DFT results

Q: What does LDA give for As substituting for Se in SnSe2 [I-42d] (1 in 20)?
A: The net spin moment of the cell is 1 μB and the largest spin moment on one atom is 0.323 μB.

Q: What does PBEsol give for an antimony substitutional on zinc in ZnPtF6 [R-3] (on 1 of 4 sublattice sites) (remark: doubtful)?
A: The net spin moment of the cell is 1 μB and the largest spin moment on one atom is 0.170 μB.